Calculated properties

Calculations on interstitial tungsten in 4H-carborundum (4H polytype, charge +1, spin 1/2, about C3v symmetry, nucleus: Si with 4 C at 1.88 to 1.89 Å, 3.67 Å from the atom with the most spin, mean of 3 alike) with PBEsol on HSE06 geometries yield a spin density integrated over the atom's Voronoi cell of 0.006 electrons.